Simulation summary

Calculations on the Pd impurity on the (111) surface of Cu (Fm-3m, No. 225) (non-reconstructed (557) vicinal, terraces 12.4 Å across bounded by close-packed type-A steps (square-faceted risers), Pd line density 1 per 7.6 Å of step) with r2SCAN+rVV10 on rescaled PBEsol geometries (remark: this method missed its lab check; the binding is too near zero to tell its sign) yield a binding energy to the step (from its best terrace site to its best step site, positive if it gathers at steps) of 0.05 eV, a change in the step energy per length (on moving the Pd from the terrace to the step) of -6 meV/Å, a log10 of the ratio of its best step site's occupancy to its best terrace site's (dilute Boltzmann estimate at 25 °C) of 0.8, a log10 of the ratio of its best step site's occupancy to its best terrace site's (dilute Boltzmann estimate at 200 °C) of 0.5 and a log10 of the ratio of its best step site's occupancy to its best terrace site's (dilute Boltzmann estimate at 400 °C) of 0.4.